formula & symmetry & system & method & remark & result \\
\hline
RbKAs2F8 & C2 & - & DFT (PBEsol) & without LO-TO splitting & ω_max(Γ) 626 cm⁻¹ \\
MgSnO2 & I4mm, #107 & +0.5% biaxial strain in the (100) plane & DFT-LDA & - & lowest ω_opt(Γ) (< 0 if imaginary) 221.9 cm⁻¹ \\